{"formula": "(1 1 0) AgAlHfPd surface", "sg": "F4̄3m", "case": "thickness t = 6.8 Å", "xc": "MS-PBEl", "remark": "doubtful", "average DOS within approximately ±0.2 eV of the Fermi level [states/eV per atom]": 0.682}